Simulation summary

r2SCAN predicts that Ca2Mg2CuSe5 in Imm2 has a density of states within about 0.4 eV of the Fermi energy of 0.382 states/eV per atom.
r2SCAN+rVV10 predicts that In substituting for Pb in a sheet of PbZnSeTe (1 in 9) has a net spin magnetisation per cell of 1 μ_B and a largest local spin magnetic moment μ_spin of 0.126 μ_B.
r2SCAN predicts that a (10-10)-oriented Ti6PtGe2 surface in P-62m (18.6 Å film) has an E_surf of 2.22 J m-2.
r2SCAN+SOC predicts that Zn_Ge (next to 1 Ge, 2 Ir and 1 Rh) in Ca2IrRhGe4 in Amm2 (1 in 16) has a substitutional energy of 0.11 eV.
PBEsol predicts that WNi2Co in Ama2 has a formation energy per atom of -0.10 eV atom⁻¹.
r2SCAN predicts that MgHgS2 in Pmc21 has a lattice constant a of 4.116 Å, a cell length b of 7.054 Å and a c lattice constant of 6.689 Å.
TM predicts that a slab model of the (101) surface of Hf5AlPb2 (about 7 Å thick, with Bi for the outermost Pb) has a work function φ of 3.69 eV.
LDA predicts that RhCuAl2 in Fm-3m has a density of states within about 0.4 eV of the Fermi energy of 0.372 states/eV per atom.